First-principles data

Task: estimate the GGA-PBEsol result for Sn3Ge3N8 (Pm) (-2% biaxial strain in the (001) plane).
Answer: electron effective mass 0.17 m_0

Q: What does GGA-PBEsol give for AlSc$_4$BN$_6$ (P3m1) (fixed Ga$_4$AlBN$_6$ cell) (remark: doubtful)?
A: The electron effective mass is 1.09 m_0.

Task: estimate the GGA-PBEsol result for SrSi6N8 (Imm2) (-4.5% uniaxial strain along [001], other dimensions held).
Answer: electron effective mass 1.82 m_0

Q: What does rSCAN give for Al$_5$GaAs$_6$ (Pmm2) (remark: doubtful)?
A: The electron effective mass is 0.33 m_0.

Q: What does GLLB-SC give for Sc$_2$ZnSiO$_6$ (I4/m) (at 8 gigapascals)?
A: The electron effective mass is 1.38 m_0.

Q: What does GGA-PBE give for a sheet of BiSbSeTe$_2$ (+2% equibiaxial in-plane strain)?
A: The electron effective mass is 0.09 m_0.

Q: What does DFT-LDA give for CsNbWO6 (Imma) (+1.5% biaxial strain in the (100) plane)?
A: The electron effective mass is 0.81 m_0.

Q: What does GGA-PBE give for Li2NbBiO6 (R-3) (+3% uniaxial strain along [0001])?
A: The electron effective mass is 0.71 m_0.

Task: estimate the r2SCAN+rVV10 result for Ga$_4$Se$_3$S (P3m1) (-4.5% (0001) biaxial strain) (remark: doubtful).
Answer: electron effective mass 0.53 m_0

Task: estimate the revPBE result for Na$_4$K$_4$SiGe$_3$As$_8$ (C2) (-3.6% (001) biaxial strain).
Answer: electron effective mass 1.10 m_0

Task: estimate the r²SCAN result for SnCdGe$_2$O$_7$ (C2) (-1.6% (001) biaxial strain).
Answer: electron effective mass 0.27 m_0

Task: estimate the GGA-PBE result for Ga5P4As (R3m).
Answer: electron effective mass 0.08 m_0

Task: estimate the AM05 result for Al$_5$InSb$_6$ (P31m) (+2.4% (10$\bar{1}$0) biaxial strain).
Answer: electron effective mass 0.06 m_0

Q: What does GGA-PBE give for Zn$_2$SnMgO$_4$ (P$\bar{4}$2m) (ε_[001] = +1.6%, uniaxial) (remark: doubtful)?
A: The electron effective mass is 0.53 m_0.

Q: What does GGA-PBEsol give for NbTaO$_5$ (Pm) (-0.8% (001) biaxial strain) (remark: doubtful)?
A: The electron effective mass is 0.72 m_0.

Q: What does DFT-LDA give for WTiO$_5$ (I4mm) (remark: doubtful)?
A: The electron effective mass is 0.34 m_0.